Computed values

r²SCAN run on layered perovskite rubidium lanthanum tantalate finished: number of electrons in occupied 4p states per Rb atom = 6.0, centroid of the occupied Rb 4p PDOS (E_VBM = 0) = -8.87 eV, number of electrons in occupied 5d states per La atom = 1.1, centroid of the occupied La 5d PDOS (E_VBM = 0) = -2.74 eV, number of electrons in occupied 4f states per La atom = 0.2, centroid of the occupied La 4f PDOS (E_VBM = 0) = -1.66 eV
r²SCAN run on ZrGe3 in Cmcm, no. 63 finished: number of electrons in occupied 4d states per Zr atom = 3.2, band center ε_4d − EF of occupied Zr states = -3.15 eV, number of electrons in occupied 4s states per Ge atom = 1.4, band center ε_4s − EF of occupied Ge states = -9.16 eV, number of electrons in occupied 4p states per Ge atom = 2.7, band center ε_4p − EF of occupied Ge states = -4.10 eV
r2SCAN+U run on Na2CrTi3P6O24 in P1, no. 1 finished: number of electrons in occupied 2p states per O atom = 5.0, centroid of the occupied O 2p PDOS (E_VBM = 0) = -3.10 eV
r²SCAN run on GaMg2SrSi in I4mm, no. 107 finished: number of electrons in occupied 4s states per Ga atom = 1.5, band center ε_4s − EF of occupied Ga states = -6.49 eV, number of electrons in occupied 4p states per Ga atom = 3.3, band center ε_4p − EF of occupied Ga states = -2.04 eV, number of electrons in occupied 3p states per Si atom = 4.0, band center ε_3p − EF of occupied Si states = -2.36 eV
r2SCAN+U run on Mo2Sm2O7 in I41/a, no. 88 finished: number of electrons in occupied 5d states per Sm atom = 1.2, centroid of the occupied Sm 5d PDOS (E_VBM = 0) = -4.50 eV, number of electrons in occupied 4d states per Mo atom = 3.7, centroid of the occupied Mo 4d PDOS (E_VBM = 0) = -3.93 eV, number of electrons in occupied 2p states per O atom = 4.9, centroid of the occupied O 2p PDOS (E_VBM = 0) = -3.99 eV
r²SCAN run on Sr2GaRhO5 in Cmc21 finished: number of electrons in occupied 4s states per Ga atom = 0.5, centroid of the occupied Ga 4s PDOS (E_VBM = 0) = -6.79 eV, number of electrons in occupied 4p states per Ga atom = 0.7, centroid of the occupied Ga 4p PDOS (E_VBM = 0) = -4.75 eV, number of electrons in occupied 4d states per Rh atom = 7.4, centroid of the occupied Rh 4d PDOS (E_VBM = 0) = -2.26 eV
r²SCAN run on CuAgLa2O2Se2 in P-4m2, no. 115 finished: number of electrons in occupied 4d states per Ag atom = 9.8, centroid of the occupied Ag 4d PDOS (E_VBM = 0) = -4.17 eV, number of electrons in occupied 5d states per La atom = 1.3, centroid of the occupied La 5d PDOS (E_VBM = 0) = -3.70 eV, number of electrons in occupied 4f states per La atom = 0.2, centroid of the occupied La 4f PDOS (E_VBM = 0) = -2.78 eV
r²SCAN run on Ga2In in Cmmm, no. 65 finished: number of electrons in occupied 4p states per Ga atom = 1.8, band center ε_4p − EF of occupied Ga states = -3.98 eV
r2SCAN+rVV10 run on stannite-type CdCu2SiTe4 finished: number of electrons in occupied 3d states per Cu atom = 9.8, centroid of the occupied Cu 3d PDOS (E_VBM = 0) = -2.32 eV, number of electrons in occupied 4d states per Cd atom = 10, centroid of the occupied Cd 4d PDOS (E_VBM = 0) = -9.11 eV, number of electrons in occupied 3p states per Si atom = 2.5, number of electrons in occupied 5s states per Te atom = 1.8
r²SCAN run on ZnY3Ge2 in Pnma, no. 62 finished: number of electrons in occupied 4p states per Ge atom = 3.4, band center ε_4p − EF of occupied Ge states = -2.39 eV
r2SCAN+rVV10 run on C9H11ClFNPd in P-1, no. 2 finished: number of electrons in occupied 2p states per C atom = 2.9, centroid of the occupied C 2p PDOS (E_VBM = 0) = -5.13 eV, number of electrons in occupied 3p states per Cl atom = 5.5, centroid of the occupied Cl 3p PDOS (E_VBM = 0) = -2.79 eV, number of electrons in occupied 2p states per F atom = 5.3, centroid of the occupied F 2p PDOS (E_VBM = 0) = -6.27 eV
r²SCAN run on In2Ag3La in C2/m, no. 12 finished: number of electrons in occupied 5s states per In atom = 1.3, band center ε_5s − EF of occupied In states = -5.76 eV, number of electrons in occupied 5p states per In atom = 2.4, band center ε_5p − EF of occupied In states = -2.45 eV
r2SCAN+rVV10 run on UCeNa2Te4 in P2/m, no. 10 finished: number of electrons in occupied 5d states per Ce atom = 1.8, number of electrons in occupied 4f states per Ce atom = 1.2, centroid of the occupied Ce 4f PDOS (E_VBM = 0) = -0.50 eV, number of electrons in occupied 6d states per U atom = 2.0, number of electrons in occupied 5f states per U atom = 3.2, centroid of the occupied U 5f PDOS (E_VBM = 0) = -0.23 eV
r²SCAN run on Nb2Zr4C3P3 in C2/c, no. 15 finished: number of electrons in occupied 4d states per Zr atom = 2.9, number of electrons in occupied 4d states per Nb atom = 4.0, number of electrons in occupied 2p states per C atom = 3.3, band center ε_2p − EF of occupied C states = -3.38 eV, number of electrons in occupied 3p states per P atom = 3.7, band center ε_3p − EF of occupied P states = -3.21 eV
r2SCAN+rVV10 run on NpAc2Tl2S6 in C2/m, no. 12 finished: number of electrons in occupied 6d states per Np atom = 2.3, number of electrons in occupied 5f states per Np atom = 3.9, centroid of the occupied Np 5f PDOS (E_VBM = 0) = -0.65 eV, number of electrons in occupied 3p states per S atom = 4.6, centroid of the occupied S 3p PDOS (E_VBM = 0) = -1.85 eV
r²SCAN run on CrGaPt2O8 in Cmmm, no. 65 finished: number of electrons in occupied 3d states per Cr atom = 4.0, band center ε_3d − EF of occupied Cr states = -3.31 eV, number of electrons in occupied 2p states per O atom = 4.8, band center ε_2p − EF of occupied O states = -4.09 eV